DFT results

According to hybrid DFT (HSE06), the Cd_Ga-Zn_Ga associate in 3C-gallium phosphide (charge -1, spin 1/2, about Cs symmetry, nucleus: P with 3 Ga at 2.34 to 2.36 Å and 1 Zn at 2.39 Å, 3.69 Å from the atom with the most spin) (remark: the isotropic part lacks core polarization) has a ³¹P HFC A_xx (principal value of smallest magnitude) of 42.5 MHz, a middle principal phosphorus-31 HFC value by magnitude of 44.3 MHz and a ³¹P A-tensor principal component of greatest magnitude of 184 MHz.